Simulation summary

r2SCAN+U gives CrLiMnO4 (Imma, orthorhombic) a mean atomic volume of 9.8 Å^3/atom.
HSE06 gives ordered Ba0.5Ca0.5O2 (P-1, triclinic) a theoretical band gap of 4.64 eV.
r2SCAN+rVV10 gives Au2CsSbSe4 (I222, orthorhombic) a mh* along b of 0.50 m_0, an effective mass of holes in the c direction of 0.68 m_0 and a hole eff. mass (a direction) of 2.4 m_0.
r2SCAN gives ScGa (Pm-3m) a mean Bader atomic volume of scandium of 12.3 Å^3 and a mean Bader atomic volume of gallium of 25.0 Å^3.